Simulation summary

Crystal & Space group & System & Method & Lattice constant a [Å] & Lattice constant b [Å] & Lattice constant c [Å] & Density [g/cm³] & Mean distance to the nearest neighbour [Å] & Mean distance from the Mg site to its 4 nearest neighbours [Å] \\
\hline
Ga$_{2}$Mg$_{3}$CdAg$_{2}$S$_{8}$ & P1 & at 8 GPa & r2SCAN & 6.328 & 6.529 & 7.845 & 4.083 & 2.291 & 2.360 \\